Calculated properties

PET-OMAD-S (machine-learned potential) run on AlBN2 (P3m1), -3% (0001) biaxial strain finished: E_strained − E_unstrained = 27.02 meV/atom, ⟨σ_∥⟩ (tension positive) = -18.64 GPa
EAM (force field) run on CoAl7 (P2/m), +1.5% (001) biaxial strain finished: E_strained − E_unstrained = 3.620 meV/atom, ⟨σ_∥⟩ (tension positive) = 2.314 GPa
PET-OMat-S (machine-learned potential) run on Cu2SiPAs (P4mm) (remark: without LO-TO splitting) finished: highest Γ-point phonon frequency = 230 cm-1
PBEsol run on RuNi2Ge (Fm-3m) finished: E_f = 0.06 eV/atom
PBEsol run on SrIn2TiO6 (R32) finished: E_f = -2.07 eV/atom
LDA run on ordered Ge0.25Si0.75 (R-3m) finished: lattice constant a = 7.721 Å, cell length c = 9.448 Å, density = 3.205 g/cc, mean nearest-neighbour distance = 2.355 Å
PET-OMat-S (machine-learned potential) run on W6Cr7 (R-3m), -0.75% biaxial strain in the (0001) plane finished: average volume per atom = 13.7 Å³ per atom
PBEsol run on TiSi3O8 (P3m1) (remark: doubtful) finished: CBM effective mass = 4.39 mₑ
LDA run on Sn2Zn2S3Se (P3m1) (remark: without LO-TO splitting) finished: highest Γ-point phonon frequency = 341 cm-1
PBEsol run on SnBe4SSe4 (Imm2) (remark: without LO-TO splitting) finished: highest Γ-point phonon frequency = 589 cm-1
PET-OMAD-S (machine-learned potential) run on TaMoS2Se2 (P3m1) (remark: doubtful: it includes the strain energy of another functional's geometry) finished: E_f = -0.90 eV/atom
PET-OMAD-S+D3(BJ) (machine-learned potential) run on WMo3S8 (Cm), +1% uniaxial strain along [010] finished: E_strained − E_unstrained = 1.105 meV/atom, uniaxial stress σ (positive in tension) = 2.198 GPa
RPBE run on P (Cmce) finished: average DOS within approximately ±0.4 eV of the Fermi level = 0.073 states/eV per atom
PW91 run on MnFeTe2, atomically thin sheet, ΔL/L_0 = +2% along the in-plane direction orthogonal to a shortest lattice vector, other dimensions clamped finished: average DOS within approximately ±0.2 eV of the Fermi level = 0.638 states/eV per atom, spin polarization ratio near the Fermi energy = 53.00 %, max. atomic spin moment m_s = 2.114 Bohr magnetons
PBE run on ScN (P63/mmc) finished: calculated band gap E_g = 0.46 eV; vs observed: ScN (Fm-3m): band gap 0.9 eV
PBE run on LiScCl4, atomically thin sheet finished: softest optical mode frequency at q = 0 (negative if unstable) = 93.44 cm-1
AM05 run on Zr2TiPdSi4 (Pm) finished: calculated band gap E_g = 0.00 eV
SevenNet-0 (machine-learned potential) run on Cu3V2Sb4 (P63/mmc), -1.5% uniaxial strain along [1-100] finished: E_strained − E_unstrained = 1.259 meV/atom, uniaxial stress σ (positive in tension) = -1.442 GPa
PBE+U run on La4Os4Fe2O19 (I222) finished: max. atomic spin moment m_s = 4.210 Bohr magnetons
PBE run on TiRu3CN3 (P3m1), same cell size and shape as TiMo3CN3 finished: calculated band gap E_g = 0.00 eV
PBEsol run on Co3N4 (Fd-3m) (remark: doubtful) finished: E_f = 0.21 eV/atom
PET-OMat-S (machine-learned potential) run on Zn3O2Se (P-6m2), at a pressure of 5 GPa finished: average volume per atom = 15.0 Å³ per atom
LAK run on LaYAl2O6 (R32), -0.5% (0001) biaxial strain finished: CBM effective mass = 1.12 mₑ
PBEsol run on LiPd2Sn (Fm-3m) finished: average DOS within approximately ±0.2 eV of the Fermi level = 0.398 states/eV per atom, avg. Fermi velocity v_F = 8.635 10⁵ m/s, shear modulus (VRH average) = 25.16 GPa, E_VRH = 70.75 GPa, elastic stiffness constant C11 = 131.2 GPa, elastic stiffness constant C12 = 122.3 GPa